Crystal  Case  Functional  Remark  Energy of the transition state less that on the clean surface, both relative to the gas [eV]
the reaction (CH3)2NNH2* → CH3N(CH2)NH2* + H* on Mo(110) precovered with 1.1 PhMe per nm²  1.75 nm² cell  r2SCAN+rVV10//rev-vdW-DF2  the same calculation in rev-vdW-DF2 missed its lab check on clean surfaces' barriers; the clean surface's cell may differ in width  0.23
HCOOH(ads) → HCO(ads) + OH(ads) on EtCp-precovered Rh(111) (1.9 (EtCp) per nm²)  surface cell area 1.57 nm²  r2SCAN+rVV10//rev-vdW-DF2  the same calculation in rev-vdW-DF2 missed its lab check on clean surfaces' barriers; the slab's lower magnetic state isn't used; the clean surface's cell may differ in width  0.00